Q: What does derived from HSE06, and from the study of self-trapping (r2SCAN, with the carrier's self-interaction removed) give for Sr3Al3Ge2SbO14 in P321?
A: The calculated band gap Eg less the depth of the STH state is 3.29 eV.

Q: What does DFT-r2SCAN give for Zr3V2MnGe3 (zirconium vanadium manganese germanide) in Pmmn?
A: The largest atomic magnetic moment is 3.38 μ_B, the magnetisation μ0M is 0.00 T, the magnitude of the spin polarisation of the Fermi-level density of states is 0.00 % and the energy by which FM order is favored over the best competing order is -140 meV per magnetic atom.

As measured, Bi2Te3 (R-3m) has a smallest direct gap of 0.18 eV.
Task: estimate the DFT-HSE06 result for dibismuth tritelluride in P63mc.
Answer: calculated minimum direct band gap 0.98 eV

Q: What does DFT-r2SCAN give for Ga(NH2)F2 in Pnma?
A: The DOS effective mass of electrons mde is 0.50 m0, the hole DOS mass is 3.04 m0, the smallest vertical gap to the next band up among states near the conduction band edge is 1.27 eV, the smallest principal value of the conduction-band effective mass tensor is 0.43 m0, the m*e along the heaviest axis is 0.58 m0 and the splitting between the spin-up and spin-down conduction band minima is 0.00 eV.

Task: estimate the r2SCAN+rVV10 result for the (211) surface of Ca3SbO in Pm-3m.
Answer: surface energy 0.5 J/m²

Task: estimate the DFT-r2SCAN result for CuGa3P2Se2 in P-4m2.
Answer: shear modulus μ 42 GPa and E 108 GPa

Q: What does DFT-r2SCAN give for intermetallic TiCoRh2 in P4/mmm?
A: The largest atomic magnetic moment is 2.11 μ_B, the magnetisation μ0M is 0.52 T, the magnitude of the spin polarisation of the Fermi-level density of states is 47 % and the energy by which FM order is favored over the best competing order is 39 meV per magnetic atom.

Q: What does DFT-r2SCAN give for Cd4Se3S5 in R3?
A: The magnetic moment per atom is 0.0 Bohr magnetons per atom.